First-principles data

formula; space group; system; method; remark; result; measured
M-phase (P21/c) HfO2 (111) film with 5 layers of metal ions and vacuum on both sides; -; 4 O adsorbed as peroxide per 49 Å² cell on each surface; one-shot HSE06 on r2SCAN+rVV10 orbitals and geometries; not checked against measurements; "surface energy σ (mean of both faces, relative to the crystal and free O2 at 0 K) 2.25 J m⁻²; total energy referenced to the bulk monoclinic (P21/c) crystal and isolated O2 molecules at T = 0 K 681.7 meV per cation; chemisorption energy per O from O2 as a peroxo species on the bare film (negative when favoured) 0.680 eV; ionisation potential shift relative to the clean slab (measured from the bulk valence band maximum, averaged over the two faces) 1.10 eV"; -
M-phase (P21/c) ZrO2 (-111) film with 5 layers of metal ions and vacuum on both sides; -; H2O adsorbed on both faces, 6 per 44 Å² on each; one-shot HSE06 on r2SCAN+rVV10 orbitals and geometries; the same calculation in r2SCAN+rVV10 missed its lab check; "surface energy σ (mean of both faces, relative to the crystal and free H2O at 0 K) -0.64 J m⁻²; E_ads per H2O on the clean slab (negative if exothermic) -0.779 eV"; -
(113) TiSi2 surface; Fddd; outer planes as cut: Ti/Ti/Si/Si at depths of 0.0/0.6/0.8/1.4 Å, axes: 4.8 × 8.3 × 8.5 Å; optB88-vdW//rev-vdW-DF2; "not checked against measurements; in this method the crystal is unstable against its neighbouring phases"; surface energy σ (at mid-range chemical potentials) 2.57 J m⁻²; -
free-standing (010) slab of polar orthorhombic (Pca21) Hf0.5Zr0.5O2 with 6 cation layers; -; polarization along c, alternating Hf and Zr planes, 2 O replaced by NH per 27 Å² cell on each surface; HSE06 on r2SCAN+rVV10 geometries; not checked against measurements; "surface energy σ (mean of both faces, relative to the crystal and free NH3 and H2O at 0 K) 2.83 J m⁻²; excess energy over the bulk monoclinic (P21/c) polymorph and free NH3 and H2O molecules at 0 K 847.0 meV per cation; polymorph energy of the bulk from which the slab was cut, measured from the monoclinic (P21/c) bulk 66.5 meV per cation; reaction energy ΔE per replacement of O with NH on the pristine film, consuming NH3 and releasing H2O (negative if favourable) 0.826 eV"; -
a free-standing (100) film of 4 cation layers cut from body-centred tetragonal (P42/mnm) AlN; -; indexed on a 5.3 × 5.3 × 3.1 Å cell, bare; r2SCAN on r2SCAN+rVV10 geometries; not checked against measurements; "surface energy σ (mean of both faces) 1.75 J m⁻²; excess energy over wurtzite bulk (P63mc) 510.1 meV per cation; energy of the crystal that it was cut from relative to the bulk wurtzite (P63mc) phase 63.7 meV per cation; vacuum-level difference ΔE_vac between the two sides (absolute value) 0.00 eV"; -
a free-standing (100) film of 8 cation layers cut from rock salt (Fm-3m) MgO; -; 2×2 cell, with 4 HF taken up on each face per 35 Å² cell; r2SCAN on r2SCAN+rVV10 geometries; "not checked against measurements; it may have no barrier to the lower form; only metastable"; "surface energy σ (mean of both faces, relative to the crystal and free HF at 0 K) -1.49 J m⁻²; energy relative to the bulk rock salt (Fm-3m) phase and free HF at 0 K -203.8 meV per cation; E_ads per HF on the clean slab (negative if exothermic) -1.415 eV"; -
unsupported slab model of β-Ga2O3(001) built from 6 cation layers of the C2/m crystal; -; indexed on a 12.2 × 3.0 × 5.8 Å cell, 2×1 cell, with 1 × (3 O replaced by 2 N) on each face per 37 Å² cell; PBEsol on r2SCAN+rVV10 geometries; not checked against measurements; "surface energy σ (mean of both faces, relative to the crystal and free NH3 and H2O at 0 K) 2.60 J m⁻²; energy relative to the bulk β (C2/m) phase and free NH3 and H2O at 0 K 503.9 meV per cation; total energy change from the clean film per replacement of 3 O by 2 N, with NH3 uptake and H2O release (exothermic if negative) 2.751 eV; vacuum-level difference ΔE_vac between the two sides (absolute value) 0.00 eV"; -
Ag; Fm-3m; (650) surface, unreconstructed, vicinal to (110); RPBE on rescaled PBEsol geometries; not checked against measurements; surface energy σ 0.67 J m⁻²; Ag (Fm-3m): mean surface energy = 1.14 J/m²
free-standing rutile (P42/mnm) TiO2(110) slab with 4 cation layers; -; bare slab subjected to a biaxial strain of -2%; PBEsol on r2SCAN+rVV10 geometries; not checked against measurements; "surface energy σ (mean of both faces, relative to the equally strained crystal) 0.44 J m⁻²; vacuum-level difference ΔE_vac between the two sides (absolute value) 0.00 eV"; -